Computed values

monoclinic Li₄Mn₅O₁₆Ti₃ (No. 8) by PBE+U => magnetic moment 0.68 μB per atom